Simulation summary

| Formula | Symmetry | System | Method | Remark | Result |
|---|---|---|---|---|---|
| TeAsI | Pm | Pm order with 67% unlike pairs | MACE-MPA-0+D3(BJ) (machine-learned potential) | doubtful | average volume per atom 31.4 Å3/atom |
| Zr₄S₅Se₂Te | P3m1 | - | HSEsol | - | computed electronic band gap 0.00 eV |
| K₂AgAuS₂ | Ama2 | - | DFT (PBEsol) | - | arithmetic mean of the Voigt and Reuss shear moduli 18.55 GPa; Young's modulus (Voigt–Reuss–Hill average) 47.90 GPa; highest zone-center phonon frequency of the computed cell 307.8 1/cm; configurational energy relative to the ordered P6̄m2 structure containing 0% unlike pairs 5.069 meV per atom; Voigt-Reuss-Hill Poisson ratio ν_VRH 0.291; aggregate compressional wave velocity V_P 3.513 km/s |
| InNbS₃ | P2₁/m | on the lattice of AuNbS3 | rev-vdW-DF2 | - | D(E) averaged from about 0.2 eV below to about 0.2 eV above E_F 0.311 states/eV per atom |
| Ca₂LaAgSe₄ | Cmmm | - | hybrid DFT (HSE06) | doubtful | harmonic average of the effective mass of holes over crystal directions 0.522 m₀ |
| Zr₅Tl | Cmmm | +1.6% biaxial strain in the (010) plane | DFT (PBEsol) | - | D(E) averaged from about 0.2 eV below to about 0.2 eV above E_F 1.165 states/eV per atom; energy relative to the unstrained structure 3.596 meV per atom; avg. in-plane stress (+ = tension) 1.562 GPa |
| foordite (SnNb₂O₆) | - | +4.5% biaxial strain in the (001) plane | PBE0 | - | computed direct band gap 3.560 eV |
| Ga3Al3P4N2 | P3m1 | -3.6% biaxial strain in the (11-20) plane | PBE0 | - | computed electronic band gap 1.37 eV |
| Ni2InBi | P4mm | - | hybrid DFT (HSE06) | - | frequency of the lowest Γ-point optical mode (negative values denote imaginary frequencies) 61.50 1/cm |
| RaIrPtO₆ | P3̄1m | - | DFT (r2SCAN) | - | D(E) averaged from about 0.4 eV below to about 0.4 eV above E_F 0.572 states/eV per atom; energy relative to the P312 ordering 22.69 meV per atom |
| Ga₄Al₄P₅As₃ | Pmm2 | - | BLYP | - | harmonic average of the effective mass of holes over crystal directions 0.253 m₀ |
| HfTi2P4 | Immm | - | DFT (r2SCAN) | - | frequency of the lowest Γ-point optical mode (negative values denote imaginary frequencies) 65.51 1/cm |
| C₁₂H₄F₄Cl₂Se₂ | P1̄ | - | rVV10 | doubtful: the cell isn't fully relaxed | frequency of the lowest Γ-point optical mode (negative values denote imaginary frequencies) 30.25 1/cm |
| V₃Rh₂ | C2/c | - | optPBE-vdW | - | D(E) averaged from about 0.4 eV below to about 0.4 eV above E_F 1.170 states/eV per atom |
| MnPt₄Fe₅ | P4/m | - | v2-sregTM | - | D(E) averaged from about 0.2 eV below to about 0.2 eV above E_F 0.612 states/eV per atom; spin polarisation of the electronic states near the Fermi level -34.77 %; largest on-site spin moment 3.440 Bohr magnetons |
| V₂MoS₈ | Cmm2 | - | DFT (r2SCAN) | - | E_form -0.49 eV per atom |
| K₂CuAuC₄ | P4/mmm | on the lattice of Rb2CuAuC4 | hybrid DFT (HSE06) | - | computed direct band gap 2.992 eV |
| Li₂SnGeSe₄ | Cm | on the lattice of Li2SnGeS4 | DFT (PBEsol) | - | average nearest-neighbor distance ⟨d_NN⟩ 2.424 Å; d_avg (Se site to first-shell neighbours) 2.461 Å |
| Ni₃Ag₇ | C2/m | - | SOGGA11 | doubtful: it includes the strain energy of another functional's geometry | E_form 0.19 eV per atom |
| Cu2BrI | - | sheet | GFN1-xTB (tight binding) | - | computed direct band gap 3.586 eV |
| C₄H₂N₄S₄ | C2/c | - | DD-RSH-CAM | - | computed electronic band gap 6.13 eV |
| Ni2Ag2In5Bi | P3m1 | - | DFT (PBEsol) | - | D(E) averaged from about 0.2 eV below to about 0.2 eV above E_F 0.470 states/eV per atom |
| Pt₄TiSSe₉ | P3m1 | - | PBEsol+DMFT | - | long-time d-shell moment in the paramagnet (maximum over sites) 0.201 Bohr magnetons; largest equal-time local magnetic moment of any d shell 1.444 Bohr magnetons; quasi-particle mass in units of the bare band mass 1.157 |
| Li₂TeI₆ | R3̄ | - | TASK | doubtful | effective mass of electrons 2.72 m₀ |